wurtzite AlN [P63mc], Sc on Al's site next to a vacancy of Al, net spin 1 μB at charge -2 and 0 μB at charge -3, in a metastable form at charge -2 | r2SCAN (remark: such values missed their lab check) | structural relaxation energy of the q = -2 state from the atomic positions of the q = -3 state 0.52 eV | Huang–Rhys factor S for relaxation in charge state -2 from the geometry of charge state -3 9.8 | effective phonon frequency ħΩ for charge state -2 in the -2/-3 configuration coordinate diagram 41 meV | structural relaxation energy of the q = -3 state from the atomic positions of the q = -2 state 0.72 eV | Huang–Rhys factor S for relaxation in charge state -3 from the geometry of charge state -2 13 | effective phonon frequency ħΩ for charge state -3 in the -2/-3 configuration coordinate diagram 46 meV